Calculations on Sc4Pd2CuGa in R-3m with r2SCAN+D3(BJ) yield a D(E) averaged from about 0.4 eV below to about 0.4 eV above EF of 0.600 states/eV per atom.